Calculated properties

| compound | case | method | remark | pseudocubic short-axis length [Å] | intermediate pseudocubic lattice parameter [Å] | largest pseudocubic lattice parameter [Å] |
|---|---|---|---|---|---|---|
| tetragonal (P42/nmc) Hf₀.₇₅Zr₀.₂₅O₂ with uncompensated O vacancies on 4.69% of the O sites | σ = 0, single SQS configuration, Hf₂₄Zr₈O₆₁ | DFT (r2SCAN) | not checked against measurements | 5.068 | 5.074 | 5.197 |
| polar Pca2₁ phase of Hf₀.₅Zr₀.₅O₂ with 3.12 cat.% Mg and compensating vacancies on 1.56% of O sites | Zr₁₆Hf₁₅MgO₆₃ SQS supercell, one configuration, matched to the polar phase's (111) plane at -2% biaxial strain, own lowest-energy orientation | DFT-PBEsol | not checked against measurements | 5.008 | 5.036 | 5.189 |
| antipolar orthorhombic (Pbca) Hf0.5Zr0.5O2 with Ge on 6.25% of the cation sites | clamped to the polar phase's (111) plane at -3% biaxial strain, in its own lowest orientation, one quasi-random Hf15Zr15Ge2O64 cell | r²SCAN+rVV10 | not checked against measurements | 4.955 | 5.001 | 5.179 |
| tetragonal (P42/nmc) Hf0.25Zr0.75O2 | stress-free, one quasi-random Zr24Hf8O64 cell | DFT (r2SCAN) | - | 5.084 | 5.084 | 5.220 |
| Al/F co-doped HfO₂ (antipolar o-phase, Pbca, 3.12% Al on cation sites, 1.56% F on anion sites) | σ = 0, single SQS configuration, Hf₃₁AlO₆₃F | r²SCAN+rVV10 | not checked against measurements | 4.984 | 5.042 | 5.211 |
| ZrO₂:Sr (3.12 cat%) in the monoclinic P21/c phase with compensating V_O on 1.56% of sites | σ = 0, single SQS configuration, Zr₃₁SrO₆₃ | DFT (LDA) | not checked against measurements | 5.096 | 5.194 | 5.253 |
| antipolar orthorhombic (Pbca) Hf₀.₅Zr₀.₅O₂ doped with 6.25 cat.% Ce | σ = 0, single SQS configuration, Hf₁₅Zr₁₅Ce₂O₆₄ | DFT-PBEsol | - | 5.036 | 5.085 | 5.250 |
| P42/nmc tetragonal ZrO₂, Sc on 6.25% of cation sites, compensating O vacancies on 1.56% of O sites | Zr₃₀Sc₂O₆₃ SQS supercell, one configuration, matched to the polar phase's (001) plane at +1% biaxial strain, own lowest-energy orientation | r²SCAN+rVV10 | not checked against measurements | 5.052 | 5.111 | 5.313 |
| monoclinic (P21/c) ZrO2 | clamped to the polar phase's (101) plane at -1% biaxial strain, in its own lowest orientation | DFT-PBEsol | not checked against measurements; the monoclinic phase is strongly distorted | 5.000 | 5.184 | 5.475 |
| polar orthorhombic (Pca21) Hf0.5Zr0.5O2 with Ga on 6.25% of the cation sites and compensating vacancies on 1.56% of the O sites | clamped to the polar phase's (001) plane at +3% biaxial strain, in its own lowest orientation, one quasi-random Hf15Zr15Ga2O63 cell | DFT (r2SCAN) | not checked against measurements | 4.964 | 5.189 | 5.422 |
| monoclinic (P21/c) Hf0.5Zr0.5O2 with Al on 12.5% of the cation sites and compensating vacancies on 3.12% of the O sites | clamped to the polar phase's (001) plane at 0% biaxial strain, in its own lowest orientation, one quasi-random Hf14Zr14Al4O62 cell | r²SCAN+rVV10 | not checked against measurements | 4.997 | 5.223 | 5.228 |
| ZrO₂ with the monoclinic P21/c structure and dual cation substitution by Ca (3.12%) and Nb (6.25%) | σ = 0, single SQS configuration, Zr₂₉Nb₂CaO₆₄ | DFT (r2SCAN) | not checked against measurements | 5.149 | 5.223 | 5.327 |
| t-phase Hf₀.₅Zr₀.₅O₂ (space group P42/nmc) with 6.25 cation% Sn | σ = 0, single SQS configuration, Hf₁₅Zr₁₅Sn₂O₆₄ | DFT (r2SCAN) | not checked against measurements; the tetragonal cell has distorted in this method | 5.087 | 5.092 | 5.246 |
| non-polar orthorhombic (Pbcn) HfO2 with Se on 6.25% of the anion sites | no external stress, supercell composition Hf₃₂O₆₀Se₄ | DFT-PBEsol | not checked against measurements | 5.036 | 5.230 | 5.722 |
| monoclinic (P21/c) HfO2 with Ga on 9.38% of the cation sites and P on 9.38% of the cation sites | stress-free, one quasi-random Hf26Ga3P3O64 cell | hybrid DFT (HSE06) | not checked against measurements | 5.079 | 5.197 | 5.356 |
| polar Pca2₁ phase of Hf₀.₅Zr₀.₅O₂ with 6.25 cat.% La and compensating vacancies on 1.56% of O sites | Hf₁₅Zr₁₅La₂O₆₃ SQS supercell, one configuration, matched to the polar phase's (111) plane at -1% biaxial strain, own lowest-energy orientation | DFT (r2SCAN) | not checked against measurements | 5.063 | 5.117 | 5.271 |